{"compound": "amorphous In-Ga oxide (In:Ga = 3:1)", "system": "In atom (bonded to 6 O; 3.93 Å from the defect) at an O vacancy (charge +2; the missing O was bonded to 3 In and 1 Ga; nearest metals In at 2.0 Å, In at 2.0 Å, Ga at 2.2 Å, In at 2.6 Å and Ga at 3.7 Å)", "method": "r2SCAN", "remark": "such values missed their lab check, which had only other elements; a learned potential made the glass", "quadrupole coupling C_Q of ¹¹⁵In [MHz]": 136, "field-gradient asymmetry η": 0.41}
{"compound": "In-Zn-O in the amorphous phase (In:Zn at. ratio 2:1)", "system": "In atom (bonded to 6 O; 3.32 Å from the defect) at an O vacancy holding one H (charge -1; as H on metal; the missing O was bonded to 3 In; nearest metals In at 1.7 Å, In at 1.9 Å, In at 2.2 Å, In at 3.3 Å and In at 3.7 Å)", "method": "HSE06 on r²SCAN geometries", "remark": "such values missed their lab check, which had only other elements; a learned potential made the glass; it may ionize in a larger cell; metals trap two of the electrons, and in HSE06 such forms are almost never as stable as charge +1", "quadrupole coupling C_Q of ¹¹⁵In [MHz]": 198}